When a (101)-oriented surface of chromatite (calcium chromate) (top layer O, then Cr, O and 2 O) is calculated with r²SCAN, the energy of occupied surface states above the valence band maximum is 0.79 eV and the isotropic surface stress f (tensile positive) is 0.6 N/m.
When a random alloy of Sr2Mg0.75Ca0.25WO6 (I4/m) is calculated with HSE (remark: The cell didn't keep the structure that is given, since the atoms of one kind of site moved 0.30 Å together, so its values are those of a distorted form), the theoretical energy band gap is 4.54 eV.
We ran r²SCAN on the (0001) 6H-perovskite Ba3InRu2O9 surface (top layer half a layer of In, then 3 O) and found that its energy of occupied surface states above the valence band maximum is 0.11 eV and its isotropic surface stress f (tensile positive) is 0.8 N/m.
When the O vacancy (V_O) in Ba4AgAuO6 (Cmcm) (Wyckoff site 8f, x = 0, y = 0.27, z = 0.61) is calculated with r2SCAN with HSE06 band edges (remark: further charges may be stable), the zero-phonon transition energy for electron capture by the q = +1 defect is 1.98 eV, the Franck–Condon shift for electron capture at charge +1 is 0.41 eV, the average phonon energy for electron capture in charge state +1 is 36 meV, the lower-bound Huang-Rhys factor for capture of an electron by the defect with charge +1 is 11.2, the classical NMP barrier (e⁻ capture, initial charge state +1) is 1.52 eV and the peak emission energy E_em for electron capture at charge +1 (if radiative) is 1.57 eV.
When a substitutional Cl impurity at the O site (Cl_O) in RTP (rubidium titanyl phosphate) (Wyckoff position 4a (0.22, 0.55, 0.68)) is calculated with HSE, the (+1/0) defect level above the top of the valence band is 3.56 eV and the (+1/0) defect level below the bottom of the conduction band is 1.22 eV.
When the (10-10) Mn3Nb6O11 surface (P-3m1) (top layer half a layer of O, then MnO) is calculated with r2SCAN+U, the local moment on the manganese atoms nearest the surface is 3.85 μB.
We ran r2SCAN+rVV10 with HSE06 band edges on a substitutional Er impurity at the Sb site (Er_Sb) in orthorhombic antimony selenide (Pnma) (4c position, (x, y, z) = (0.03, 0.25, 0.17), growth chemical potentials minimizing the defect's E_form) and found that its formation energy ΔE_f with the Fermi level at the center of the bandgap is 0.35 eV.
We ran r²SCAN on a dilute P solute in CoNiSi4 (P4/mmm) (remark: it replaces Si) and found that its heat of solution ΔH_sol at the solubility limit is 0.56 eV and its volume difference relative to the pure host is -0.4 Å³ per solute atom.